Computed values

- electron-induced loss of a singly charged iodine cation from gas-phase PO2I leaving neutral PO2 and 2 free electrons: CCSD(T)//ωB97X-D3(BJ) (remark: not checked against measurements) thermodynamic energy threshold E_thr at 0 K 12.40 eV
- intermetallic PtAl2 (Fm-3m), platinum antisite on the aluminum site: PBEsol + dilute-defect thermodynamics with r2SCAN vibrations (remark: not checked against measurements) log10 c_eq (per lattice site) at 400 °C, stoichiometric composition -19.2, base-10 logarithm of the equilibrium number of defects per lattice site at 400 °C in off-stoichiometric material with 0.2 at.% excess aluminum -22.5, base-10 logarithm of the equilibrium number of defects per lattice site at 400 °C in off-stoichiometric material with 0.2 at.% excess platinum -17.5
- amorphous HfO2 surface with OH at an areal density of 6.7 nm⁻², O atom (bonded to Mo; accepting an H bond from O) of intact adsorbed MoO2Cl2, θ = 0.84 nm⁻²: PBEsol ΔSCF on r2SCAN+rVV10 geometries (remark: not checked against measurements; one small patch, and a learned potential made the glass; less sure, as electrons probably drifted into a level that the hole pulls down) ΔBE(O 1s) vs. O bonded to Mo in MoO2Cl2(g) -2.81 eV
- gas-phase reaction BiMe2(NiPr2) → BiMe2 + NiPr2: CCSD(T)//PBE0-D3(BJ) (remark: not checked against measurements) DH_298 (bond dissociation enthalpy) 179.1 kJ mol⁻¹
- SiC (F-43m), glide on (111) with slip vector 1/6[11-2], glide-set slip: r²SCAN slip vector magnitude 1.778 Å
- Nb_4 cluster on monolayer MoS2, most stable flat-lying geometry: r2SCAN+rVV10 shortest intracluster Nb–Nb distance 2.56 Å, d_min(S_surf) 2.26 Å, total Bader charge of the cluster 2.98 e, Σm_Hirshfeld over the cluster atoms (spin only) 2.0 μB, E_adh (vs. isolated cluster at its as-adsorbed geometry, positive if bound) 7.65 eV
- (11-20) slab in vacuum with 10 cation layers cleaved from bulk wurtzite GaN (space group P6_3mc), with 1 adsorbed HF per face in a 29 Å² surface unit cell: r2SCAN+rVV10 (remark: not checked against measurements) interlayer relaxation between cation layers 1 and 2 relative to the bulk (numbered from the surface, averaged over both faces) -7.2 %, interlayer relaxation between cation layers 2 and 3 relative to the bulk (numbered from the surface, averaged over both faces) 1.7 %, interlayer relaxation between cation layers 3 and 4 relative to the bulk (numbered from the surface, averaged over both faces) -0.6 %, interlayer relaxation between cation layers 4 and 5 relative to the bulk (numbered from the surface, averaged over both faces) 0.1 %, interlayer relaxation between cation layers 5 and 6 relative to the bulk (numbered from the surface, averaged over both faces) -0.1 %
- Mo(110)-(2×1) with 0.5 ML of O in threefold hollow sites, O atom (bonded to C, and to 2 Mo of the surface) of intact adsorbed tBuCOOH, θ = 0.89 nm⁻²: PBEsol ΔSCF on r2SCAN+rVV10 geometries (remark: its lab check passed, but had no case like this) O 1s core-level binding energy (CLBE, Fermi-level reference, aligned to one measured peak) 532.70 eV
- the gas-phase reaction InH3 + NH3 → InH2(NH2) + H2: ωB97M(2)//PBE0-D3(BJ) (remark: not checked against measurements; the barrier from the reactants' complex may be much higher) enthalpy of activation, ΔH‡, at T = 298 K for a single step, with separated reactants as the zero of enthalpy 74.7 kJ mol⁻¹
- La-doped HfO2/SiO2 bilayer on the Si(001) substrate, O atom (bonded to 2 Si at 1.63 to 1.67 Å with an angle of 135°; 3.5 Å from the defect's centre; 0.9 Å into the amorphous SiO2 from the Si/SiO2 interface at the channel's lower face) at a Si dangling bond (backed by three Si) (charge 0; spin moment 1 μB; 0.7 Å into the Si from the Si/SiO2 interface at the channel's lower face) in a stack: HSE06 ΔSCF (remark: atoms' shifts narrowly missed their lab check; one small model of the interface; the mean of any spin-split line) ΔE_B(O 1s) relative to the same atom in the defect-free system -0.02 eV
- formation of C2H6* and Zn* from Zn(C2H5)* and H* on Co(0001): RPBE//rev-vdW-DF2 (remark: this method puts whole depositions too far uphill) ΔE of reaction with adsorbates at infinite separation 0.04 eV
- gaseous ZrCl⁺, triplet, cation of: zirconium monochloride: ωB97X-D3(BJ) net Hirshfeld charge on the Zr atom 1.04 e, net Hirshfeld charge on the Cl atom -0.04 e, Hirshfeld atomic spin population of zirconium 1.98, Hirshfeld atomic spin population of chlorine 0.03
- bare CoSi2(111), ending in a Si-Co-Si trilayer, Si atom (in C6H18N3Si; bonded to 3 N, and to Co of the surface) of reacted SiH(NMe2)3 (split into C6H18N3Si (on Co and Si) and H (on Co)), coverage 0.91 per nm²: PBEsol ΔSCF on r2SCAN+rVV10 geometries (remark: its lab check passed, but had no case like this; other products may be lower) Si 2p3/2 core-level binding energy (CLBE, Fermi-level reference, aligned to one measured peak) 101.32 eV, Si 2p3/2 CLS relative to the substrate component 1.74 eV
- gas-phase reaction BHF2 → BF2 + H: ωB97M-V//PBE0-D3(BJ) (remark: not checked against measurements) DH_298 (bond dissociation enthalpy) 458.3 kJ mol⁻¹, Gibbs energy change on reaction at 298 K and 1 bar 424 kJ mol⁻¹, Gibbs energy change on reaction at 500 K and 1 bar 399 kJ mol⁻¹, Gibbs energy change on reaction at 700 K and 1 bar 374 kJ mol⁻¹
- amorphous Ga-Zn-O with Ga:Zn = 1:5, O atom (neighbours Ga at 1.84 Å (which has 3 O), Zn at 1.92 Å (3 O), Zn at 1.94 Å (4 O); 2.8 Å from the defect) at an O vacancy (charge +1; the missing O was bonded to 1 Ga and 3 Zn; nearest metals Ga at 1.8 Å, Zn at 2.3 Å, Zn at 2.3 Å, Zn at 2.4 Å and Zn at 3.5 Å): HSE06 on r2SCAN geometries (remark: not checked against measurements; a learned potential made the glass; this form is never the stable one in HSE06) isotropic ¹⁷O hyperfine constant a_iso -46.6 MHz, smallest-magnitude principal component of the oxygen-17 hyperfine interaction -26.2 MHz, intermediate-magnitude principal value of the ¹⁷O hyperfine tensor -26.8 MHz, ¹⁷O hyperfine principal value (largest in magnitude) -86.9 MHz
- gas-phase reaction SiCl3CH3 → SiCl2CH2 + HCl: RPBE//PBE0-D3(BJ) molar enthalpy of reaction at 298 K 302.2 kJ mol⁻¹